aqueous-phase [Y(C6H4O2)(H2O)7]+, capped square antiprismatic, singlet, ligand bound by 2 phenolic O; ligand, in any protonation state: catecholate
functional: ωB97M-V/SMD//B3LYP-D4 with no outer waters
Wiberg bond order from Y to the ligand's phenolic O: 0.44
min. Y–O(aqua) Wiberg bond order (WBO): 0.21
max Wiberg BO for Y–aqua bonds: 0.28